Calculated properties

At the HSE level, BaMn2Sn2 (I4/mmm) shows a calculated E_gap of 0.00 eV. Measurements on CuNb2O6 (phase not stated) find a band gap of 1.9 eV. At the HSE12 level, CuNb2O6 (P42/mnm) shows a calculated E_gap of 3.50 eV.